DFT results

When Mg$_{2}$Ag$_{14}$Te$_{9}$ (P-1, no. 2) is calculated with r2SCAN+rVV10 shifted to the HSE06 gap, the refractive index at 589 nm (at 36° from c) is 3.46, the refractive index at 589 nm (at 22° from a) is 3.70 and the refractive index at 589 nm (at 55° from c) is 4.13.

When C$_{11}$H$_{9}$N$_{3}$O$_{2}$ (P2$_{1}$, no. 4) is calculated with r2SCAN+rVV10 shifted to the HSE06 gap, the refractive index at 589 nm (along b) is 1.71, the refractive index at 589 nm (at 30° from a) is 1.94 and the refractive index at 589 nm (at 27° from c) is 3.06.

When RhLi$_{2}$Cl$_{6}$ (P2$_{1}$/c, no. 14) is calculated with r2SCAN shifted to the HSE06 gap, the refractive index at 589 nm (at 24° from c) is 1.91, the refractive index at 589 nm (at 56° from a) is 2.35 and the refractive index at 589 nm (along b) is 2.51.

When C$_{7}$H$_{5}$N$_{5}$ (P2$_{1}$/m, no. 11) is calculated with r2SCAN+rVV10 shifted to the HSE06 gap, the refractive index at 589 nm (along b) is 1.51, the refractive index at 589 nm (at 39° from a) is 1.89 and the refractive index at 589 nm (at 45° from c) is 2.23.